Simulation summary

near-interface Ga_Si in an a-SiO2/a-InGaZnO4 stack, z = 5.7 Å into a-SiO2 (z = 0 at interface 1), bonding neighbors: 4 O
functional: TASK
remark: one site in one model; involves a charge at which the stack's own anions bond to each other; the same calculation in HSE06 missed its lab check
U_eff (q = 0): 1.12 eV

interstitial Si near the interface of Si4O5N2 on Si(001), 0.3 Å into the amorphous Si4O5N2 from interface 1, bonded to 1 N + 3 Si at charge +2, bonded to 1 O + 2 Si at charge -2
functional: HISS
remark: one site in one model; includes a wider rearrangement of the stack; the defect moves or rebonds away from this site; not converged with the cell's size; the same calculation in HSE06 missed its lab check
U_eff (q = +1): -1.45 eV

interface-near V_Si beneath pseudomorphically strained Ge on Si(001), 0.7 Å into the Si from interface 1, at a site bonded to 2 Ge + 2 Si
functional: r²SCAN
remark: one site in one model; a nearby site is lower; a lower state of another sort isn't counted; the same calculation in HSE06 missed its lab check
U_eff (q = -1): 0.23 eV

interstitial O near the interface of SiO2 on the polar faces of 4H-SiC, 3.9 Å into the amorphous SiO2 from interface 2, the C face, (000-1), of 4H-SiC against SiO2, bonded to 2 Si at charge 0, bonded to 2 Si at charge -2
functional: HISS
remark: one site in one model; includes a wider rearrangement of the stack; its rebonding leaves an atom further out short of a bond; the defect moves or rebonds away from this site; not converged with the cell's size; its depth differs with its charge; the same calculation in HSE06 missed its lab check
U_eff (q = -1): 0.43 eV

gallium vacancy near the interface of SiO2 with the two polar faces of Al0.25Ga0.75N, 5.8 Å deep in Al0.25Ga0.75N, measured from interface 1 (metal-polar (0001) face of Al0.25Ga0.75N against SiO2), 4 N neighbours
functional: r²SCAN
remark: one site in one model; not converged with the cell's size; an unsure charge correction; the same calculation in HSE06 missed its lab check
U_eff (q = -1): 0.43 eV
U_eff (q = -2): 0.33 eV

oxygen vacancy near the a-SiO2/β-Ga2O3(-201) interface, 3.8 Å from interface 2 on the β-Ga2O3 side, 3-fold Ga-coordinated site
functional: HSE06
remark: one site in one model; this method missed its lab check
U_eff (q = +1): -0.75 eV

H interstitial (H_i) near the interface, o-Hf0.5Zr0.5O2(100) on a-Al2O3, 1.4 Å into the orthorhombic Hf0.5Zr0.5O2 from interface 1, bonded to 1 O + 1 Zr at charge +1, bonded to 2 Hf + 1 Zr at charge -2
functional: r²SCAN
remark: one site in one model; the H stays a proton, with its electrons on the stack's own atoms; the same calculation in HSE06 missed its lab check
U_eff (q = 0): -2.63 eV
U_eff (q = -1): 3.19 eV

N on O's site in amorphous Ga-Zn oxide (Ga:Zn = 1:5), at an O site originally bonded to Zn at 1.85 Å, Zn at 1.94 Å, Zn at 2.02 Å, Zn at 2.44 Å
functional: HSE06
remark: a learned potential made the glass; not checked against measurements, and a related check on crystals missed; a single hole may be bound too weakly; one site in one model; includes a lasting rearrangement of the glass
effective electron–electron correlation energy U: -0.22 eV

an Al vacancy near the interface of Si3N4 on the polar faces of Al0.25Ga0.75N, 3.9 Å into the Al0.25Ga0.75N from interface 2, the N face, (000-1), of Al0.25Ga0.75N against Si3N4, at a site bonded to 4 N
functional: r²SCAN
remark: one site in one model; a nearby site is lower; a lower state of another sort isn't counted; the same calculation in HSE06 missed its lab check
U_eff (q = -1): 0.52 eV

near-interface H_i at the GaAs(110)/HfO2 interface, 0.0 Å into the GaAs from interface 2, the lower (110) face of GaAs against HfO2, bonded to 1 H at charge +1, bonded to 1 Hf at charge -1
functional: HSE06
remark: one site in one model; the defect moves or rebonds away from this site; this method missed its lab check
U_eff (q = 0): -0.73 eV

missing Al atom near the interface of an Al2O3 film on Al0.25Ga0.75N(0001), in Al0.25Ga0.75N, 0.8 Å from interface 1 (Al0.25Ga0.75N (0001), Ga face, against Al2O3), 3 N + 1 O neighbours
functional: r²SCAN
remark: one site in one model; includes a wider rearrangement of the stack; not converged with the cell's size; a broken-symmetry spin state; the same calculation in HSE06 missed its lab check
U_eff (q = +1): 0.56 eV
U_eff (q = 0): -1.13 eV

interstitial O atom in the vicinity of the a-HfO2/a-SiO2 interface, amorphous HfO2 layer, 3.4 Å away from interface 2, bonded to 2 oxygen when the charge is +2 and to 4 hafnium when it is -2
functional: TASK
remark: one site in one model; not converged with the cell's size; its depth differs with its charge; the same calculation in HSE06 missed its lab check
U_eff (q = +1): -1.00 eV

interstitial nitrogen near the interface of SiO2 on Si3N4, amorphous SiO2 layer, 1.2 Å away from interface 1, bonded to 1 nitrogen when the charge is +3 and to 3 silicon when it is -3
functional: TASK
remark: one site in one model; includes a wider rearrangement of the stack; the defect moves or rebonds away from this site; not converged with the cell's size; its depth differs with its charge; the same calculation in HSE06 missed its lab check
U_eff (q = -2): -1.97 eV

oxygen vacancy near the a-Y2O3/a-SiO2 interface, z = 1.7 Å into a-Y2O3 (z = 0 at interface 1), bonding neighbors: 4 Y
functional: TASK
remark: one site in one model; not converged with the cell's size; a lower structure may be missing; the same calculation in HSE06 missed its lab check
U_eff (q = +1): 0.10 eV

phosphorus on the indium site near the Al2O3/InP(001) interface (In-terminated InP), distance into InP from interface 1 of 0.9 Å, interface 1 being the upper (001) face of InP with cation termination, against Al2O3, neighbours 2 O + 2 P
functional: r²SCAN
remark: one site in one model; includes a wider rearrangement of the stack; a charge may be bound only by the small cell; the same calculation in HSE06 missed its lab check
U_eff (q = +1): -0.60 eV

interstitial hydrogen near the interface of a HfO2/SiO2 stack on Si0.75Ge0.25(001) strained to the Si lattice, a-SiO2, 1.3 Å from interface 1 = upper Si0.75Ge0.25(001) surface in contact with SiO2, 1-fold Si-bonded in the +1 state, 1-fold in the -1 state
functional: TASK
remark: one site in one model; its rebonding leaves an atom further out short of a bond; not converged with the cell's size; the same calculation in HSE06 missed its lab check
U_eff (q = 0): -0.40 eV

Si vacancy near the Si2N2O/Si(001) interface, 3.5 Å into the Si from interface 2, at a site bonded to 4 Si
functional: HISS
remark: one site in one model; a nearby site is lower; a lower state of another sort isn't counted; includes a wider rearrangement of the stack; its rebonding leaves an atom further out short of a bond; not converged with the cell's size; the same calculation in HSE06 missed its lab check
U_eff (q = +1): 1.08 eV

interstitial H near the interface of Al2O3 on cation-terminated In0.5Ga0.5As(001), 0.4 Å into the amorphous Al2O3 from interface 1, the upper cation-terminated (001) face of In0.5Ga0.5As against Al2O3, bonded to 1 O at charge +1, bonded to 1 In at charge -1
functional: HISS
remark: one site in one model; includes a wider rearrangement of the stack; the H stays a proton, with its electrons on the stack's own atoms; not converged with the cell's size; a charge may be bound only by the small cell; the same calculation in HSE06 missed its lab check
U_eff (q = 0): -0.88 eV

interstitial N atom in the vicinity of the a-Al2O3/a-InGaZn4O7 interface, 1.7 Å into amorphous InGaZn4O7 from interface 1, bonded to 1 Al + 2 O at charge +3 and to 1 O + 3 Zn at charge -1
functional: r²SCAN
remark: one site in one model; its depth differs with its charge; the same calculation in HSE06 missed its lab check
U_eff (q = 0): 0.59 eV

missing N atom near the interface of a Si3N4 film on GaN(1-100), z = 5.2 Å into a-Si3N4 (z = 0 at interface 2), bonding neighbors: 3 Si
functional: HSE06
remark: one site in one model; this method missed its lab check
U_eff (q = 0): -0.08 eV

W at the Hf site near the interface of a-HfO2 on ML WSe2, z = 1.8 Å into a-HfO2 (z = 0 at interface 1), bonding neighbors: 5 O
functional: r2SCAN+rVV10
remark: one site in one model; includes a wider rearrangement of the stack; not converged with the cell's size; the same calculation in HSE06 missed its lab check
U_eff (q = 0): 0.04 eV
U_eff (q = -1): 0.21 eV

interstitial H near the interface of SiO2 on relaxed Si0.25Ge0.75(001), amorphous SiO2 layer, 2.8 Å away from interface 2, bonded to 1 germanium when the charge is +1 and to 1 hydrogen when it is -1
functional: HSE06
remark: one site in one model; the defect moves or rebonds away from this site; its depth differs with its charge; this method missed its lab check
U_eff (q = 0): 0.13 eV

interstitial O near SiO2 on polar GaN faces, 6.2 Å into the amorphous SiO2 from interface 1, the Ga face, (0001), of GaN against SiO2, bonded to 1 O + 1 Si at charge +1, bonded to 1 Ga + 1 Si at charge -2
functional: TASK
remark: one site in one model; its depth differs with its charge; the same calculation in HSE06 missed its lab check
U_eff (q = 0): 0.36 eV
U_eff (q = -1): 1.90 eV

N on O's site near the interface of amorphous HfO2 on amorphous InGaZn4O7, 1.9 Å into the amorphous InGaZn4O7 from interface 2, at a site bonded to 1 Ga + 1 In + 2 Zn
functional: HISS
remark: one site in one model; includes a wider rearrangement of the stack; not converged with the cell's size; the same calculation in HSE06 missed its lab check
U_eff (q = +2): -1.67 eV
U_eff (q = +1): -0.56 eV
U_eff (q = 0): 0.67 eV

interstitial H near the interface of HfO2 on Ge(001), 3.9 Å into the Ge from interface 1, the upper (001) face of Ge against HfO2, bonded to 1 Ge at charge +1, bonded to 1 Ge at charge -1
functional: TASK
remark: one site in one model; includes a wider rearrangement of the stack; not converged with the cell's size; its depth differs with its charge; the same calculation in HSE06 missed its lab check
U_eff (q = 0): -1.72 eV

oxygen vacancy near the a-La2O3/a-SiO2 interface, z = 3.1 Å into a-La2O3 (z = 0 at interface 1), bonding neighbors: 4 La
functional: HISS
remark: one site in one model; not converged with the cell's size; a charge may be bound only by the small cell; the same calculation in HSE06 missed its lab check
U_eff (q = -1): 0.44 eV

Si vacancy near the Al2O3/Si(001) interface, 8.6 Å into the Si from interface 2, the lower (001) face of Si against Al2O3, at a site bonded to 4 Si
functional: HISS
remark: one site in one model; a nearby site is lower; a lower state of another sort isn't counted; not converged with the cell's size; the same calculation in HSE06 missed its lab check
U_eff (q = -2): 0.61 eV

interstitial O atom in the vicinity of the a-HfO2/a-In2O3 interface, distance to interface 1 = 1.4 Å, in a-In2O3, local coordination 2 In + 1 O at q = +2, 4 In at q = -2
functional: HISS
remark: one site in one model; includes a wider rearrangement of the stack; the defect moves or rebonds away from this site; not converged with the cell's size; its depth differs with its charge; the same calculation in HSE06 missed its lab check
U_eff (q = +1): -1.06 eV

interstitial H near the interface of SiO2 on Si(001) (model 2), 3.9 Å into the amorphous SiO2 from interface 1, bonded to 1 H at charge +1, bonded to 1 H at charge -1
functional: HISS
remark: one site in one model; its rebonding leaves an atom further out short of a bond; the defect moves or rebonds away from this site; the same calculation in HSE06 missed its lab check
U_eff (q = 0): 0.86 eV

near-interface Cu_In in an a-HfO2/a-In3GaZn2O8 stack, z = 0.6 Å into a-In3GaZn2O8 (z = 0 at interface 2), bonding neighbors: 6 O
functional: HSE06
remark: one site in one model; includes a wider rearrangement of the stack; involves a charge at which the stack's own anions bond to each other; not converged with the cell's size
U_eff (q = 0): 0.07 eV

gallium vacancy in the vicinity of the interface between a pseudomorphic Al0.25Ga0.75N layer and GaN(0001), 6.1 Å into Al0.25Ga0.75N from interface 2, N-face GaN (000-1) / Al0.25Ga0.75N, 4-fold N coordination
functional: HSE06
remark: one site in one model; the defect moves or rebonds away from this site; includes a wider rearrangement of the stack; not converged with the cell's size; a broken-symmetry spin state; this method missed its lab check
U_eff (q = +2): -0.40 eV

interstitial O near the interface of amorphous Al2O3 on amorphous In3GaZn2O8, 2.2 Å into the amorphous Al2O3 from interface 1, bonded to 1 Al + 1 In + 1 O at charge +2, bonded to 2 Al + 1 In at charge -2
functional: HISS
remark: one site in one model; the defect moves or rebonds away from this site; not converged with the cell's size; its depth differs with its charge; the same calculation in HSE06 missed its lab check
U_eff (q = -1): 0.24 eV